With r2SCAN meta-GGA, we obtain for Ti$_6$MnBi$_2$ [#189] a log-log slope of magnetic moment versus volume of 3.50 and a bulk modulus −V(∂P/∂V) of 94.3 GPa.